DFT results

| formula | system | theory | remark | result |
|---|---|---|---|---|
| Pca21-phase HfO2 doped with 6.25% Al and 6.25% Gd (cation-site basis) and containing 3.12% compensating O vacancies (O-site basis) | stress-free, one quasi-random Hf28Al2Gd2O62 cell | r2SCAN+rVV10 | the polar phase is strongly distorted | effective coordination number (ECN) of Al 4.6; mean bond length of aluminum atoms 1.863 Å; effective coordination number (ECN) of Hf 6.5; mean bond length of hafnium atoms 2.123 Å; effective coordination number (ECN) of Gd 7.0; mean bond length of gadolinium atoms 2.334 Å |
| Ge diffusion along the (11-22)[1-100] symmetric tilt grain boundary in hcp Ru | - | RPBE | the same calculation in r2SCAN missed its lab check | segregation energy referenced to the solute's lowest-energy site in bulk Ru (negative values favor segregation) -0.34 eV |
| amorphous Al2O3 with 7.2 F per nm² | etch step *AlF2 + *O + HF(g) + H2O(g) → *AlF2-F + *O-H + H2O(g), where F is shared with Al (HF splitting its H-F bond over AlF2 and O, with H2O as the proton's relay), at a site with one Al that starts bonded to F at 1.65, F at 1.72, O at 1.79 and O at 1.82 Å, 1.11 nm² cell | RPBE//r2SCAN+rVV10 | not checked against measurements; a higher saddle may lie on the way; one patch of a glass that a learned potential made; one site of one small amorphous model; other bonds change too; the barrier may be largely the molecule's release from another site; the molecule first splits at other atoms; the saddle covers only a later part of the step; the surface is metastable, as it has a lower form | barrier height ΔE‡ above the adsorbed pre-reaction complex 0.88 eV; E(TS) − E(separated reactants) -0.64 eV |
| amorphous Al2O3 between W(110) electrodes with 6.2 more O per nm² | O atom (bonded to 3 Al at 1.71 to 1.91 Å; 2.6 Å from the defect's centre; 5.3 Å into the amorphous Al2O3 from the electrode's outer plane) at an O vacancy (3.8 Å into the amorphous Al2O3 from the electrode's outer plane) in a stack | r2SCAN ΔSCF | atoms' shifts narrowly missed their lab check; one small model of the interface; the stack has a lower, rebuilt form; includes a wider rearrangement of the stack; a lower structure may be missing | O 1s chemical shift relative to the same atom in the absence of the defect 1.05 eV |
| bare (010) surface of NiSi (space group Pnma, b < a and b < c) | surface Ni atom (bonded to 5 Si, and to I of the adsorbate; 0.3 Å above the adsorbate-free surface's top heavy atom) beside intact adsorbed HI, coverage 0.89 per nm² | PBEsol ΔSCF on r2SCAN+rVV10 geometries | its lab check passed, but had no case like this; the thin slab distorts; the surface is metastable, as it has a lower form; its calibration, in a metal, may not carry over; at best metastable, as a reacted form is lower | E_B(Ni 2p3/2) (E_F = 0, calibrated to one experimental line) 852.74 eV |
| Ir(111), with a quarter layer of O in fcc hollows (2×2) | Cl atom (bonded to Sn, and to Ir of the surface; one of 2 alike) of intact adsorbed SnCl4, coverage 0.98 per nm² | r2SCAN on r2SCAN+rVV10 geometries | at best metastable, as a reacted form is lower | Bader effective charge of chlorine in the ground state -0.45 e; Bader charge on Cl in the core-hole state, including the charge of the hole 0.03 e; ΔN_Bader of the adsorbate (core-hole state minus ground state, overestimates charge transfer) 0.65 |
| amorphous In-Zn oxide (In:Zn = 1:3) | In atom (bonded to 5 O; 2.56 Å from the defect) at interstitial H (charge +1; as a hydroxyl; nearest metals Zn at 2.4 Å, Zn at 2.5 Å, In at 2.6 Å, In at 2.7 Å and In at 2.7 Å) | LAK on r2SCAN geometries | such values missed their lab check, which had only other elements; a learned potential made the glass; the sign means little, as η is near 1 | ¹¹⁵In nuclear quadrupole coupling constant (C_Q) 243 MHz |
| α-cristobalite SiO2(101) slab with 4.9 single Si–OH groups per square nanometer of surface | reaction O-H* + Al2Me6 → O-Al2Me5* + CH4 (first ligand exchange), 1.63 nm² cell | r2SCAN+rVV10 | - | change in zero-point energy from the adsorbed initial state to the transition state -0.02 eV; zero-point energy correction to the transition-state energy relative to the separated reactants -0.01 eV; ZPE(adsorbed pre-reaction complex) − ZPE(separated reactants) 0.01 eV; zero-point energy correction to the reaction energy (separated reactants to separated products) -0.02 eV |
| amorphous ternary oxide containing indium and gallium in a mole ratio of 2 to 1 | In atom (bonded to 5 O; 3.48 Å from the defect) at an O vacancy holding one H (charge -1; as H on metal; the missing O was bonded to 2 In and 1 Ga; nearest metals In at 1.6 Å, Ga at 1.8 Å, In at 2.2 Å, In at 3.5 Å and In at 3.5 Å) | LAK on r2SCAN geometries | such values missed their lab check, which had only other elements; a learned potential made the glass; it may ionize in a larger cell; metals trap two of the electrons, and in HSE06 such forms are almost never as stable as charge +1 | ¹¹⁵In nuclear quadrupole coupling constant (C_Q) -229 MHz |
| MoO2Cl2/IrO2(110), clean surface | coverage 0.83 per nm², intact | rev-vdW-DF2 | the thin slab distorts; at best metastable, as a reacted form is lower in r2SCAN+rVV10 | min. d(O–Ir), adsorbate O to surface Ir 2.00 Å |
| amorphous 2:3:1 indium-gallium-zinc oxide | In atom (bonded to 6 O; 2.58 Å from the defect) at an O vacancy (charge +2; the missing O was bonded to 1 In and 2 Ga; nearest metals Ga at 2.3 Å, Ga at 2.4 Å, In at 2.6 Å, Zn at 2.8 Å and Ga at 3.1 Å) | HSE06 on r2SCAN geometries | such values missed their lab check, which had only other elements; a learned potential made the glass; includes a lasting rearrangement of the glass | ¹¹⁵In nuclear quadrupole coupling constant (C_Q) -304 MHz |
| gaseous As(NHtBu)2 | name: bis(tert-butylamido)arsenic | ωB97M-V//ωB97X-D3(BJ) | not checked against measurements | AEA 0.87 eV |
| an N vacancy with added H near the interface of Al2O3 on GaN(0001) | 0.9 Å into the GaN from interface 2, the N face, (000-1), of GaN against Al2O3 | HISS | one site in one model; a metastable level in HSE06; the passivant doesn't stay bonded at the defect; an unsure charge correction; the same calculation in HSE06 missed its lab check | thermodynamic charge-state transition energy (+4/+3) from the valence band top of GaN 1.20 eV; thermodynamic charge-state transition energy (+3/+2) from the valence band top of GaN 1.07 eV; thermodynamic charge-state transition energy (+2/+1) from the valence band top of GaN 3.16 eV |
| rearranged form of hydroxylated tetragonal SrTiO3(001), SrO-ended, with OH that bridge two Sr and lattice OH, after adsorbing 5.0 HCl per nm² | removal of one surface atom as SrCl2(g), 1.21 nm² cell | r2SCAN+rVV10 | not checked against measurements; a rebuilt layer, which a real surface needn't reach; an upper bound | lowest-energy removal cost among the sites examined, any ligands taken off the surface 4.27 eV |
| reaction of [Sb(OH)6]⁻ with C2H2O4 in water to give [Sb(C2O4)(OH)4]⁻ and 2 H2O | ligand, in any protonation state: oxalate | LC-ωPBE-D3(BJ)/SMD//B3LYP-D4 with no outer waters | not checked against measurements, and ωB97M-V/SMD's mean absolute error on binding constants is 9.3 log units | log K_eq at 25 °C 12.3 |
| SiH2I2 adsorbed on the Si-terminated (011) surface of MnP-type RhSi (axes b < a < c) with 8.8 Cl per nm² adsorbed beforehand | 1.58 nm² cell | optB88-vdW//rev-vdW-DF2 | the same calculation in rev-vdW-DF2 missed its lab check on clean surfaces; an adsorbed state may be short-lived; it may split as it lands; it binds differently on the clean surface | weakening of adsorption relative to the clean surface (positive if weaker) 0.30 eV |